With r2SCAN+D3(BJ), we obtain for GeGaSbSe in P3m1 a unit-cell parameter a of 3.957 Å, a unit cell dimension c of 8.043 Å, a density of 5.224 g/cc and a mean nearest-neighbor separation of 2.490 Å.
Calculations on Fe4Co4N in I4/mmm (+2.4% shear strain between [110] and [001]) with PBEsol yield a mean nearest-neighbor separation of 1.995 Å, a smallest first-neighbour distance of cobalt of 1.837 Å and a maximum distance from Co to its first-shell neighbors of 3.166 Å.
Calculations on CsCuSe in P63/mmc with PBEsol yield a density of 5.554 g/cc, a mean nearest-neighbor separation of 2.820 Å, a unit-cell parameter a of 4.171 Å, a unit cell dimension c of 10.93 Å and an average distance from the Cs site to its 12 nearest neighbors of 3.642 Å.
Calculations on VTi2S2Se4 in P3m1 (on the lattice of TaTi2S2Se4) with r2SCAN yield a density of electronic states g(E) within roughly 0.2 eV on either side of the Fermi level of 0.128 states/eV per atom, a spin polarization ratio near the Fermi energy of 54.96 % and a max. atomic spin moment ms of 1.217 μ_B.
Calculations on YSn2 in Cmcm (+1.2% biaxial strain in the (001) plane) with r2SCAN yield a maximum distance from Y to its first-shell neighbors of 3.509 Å and a strain along the (001) plane normal of -0.839 %.
With OFR2, we obtain for copper metavanadate in Amm2 (remark: doubtful) an electron band mass of 4.88 m₀.
Calculations on HfVPt2S8 in P2/m with rMS-RPBEl yield a magnetization M of 0.09 μB/atom.
Calculations on Hf2Fe2In in P4/mbm (on the lattice of Ti2Fe2In) with PBEsol yield a mean nearest-neighbor separation of 2.457 Å and an average distance from the Hf site to its 6 nearest neighbors of 2.567 Å.